Simulation summary

| Compound | Method | m_e* [m_e] |
|---|---|---|
| rock-salt CsF | rSCAN | 0.41 |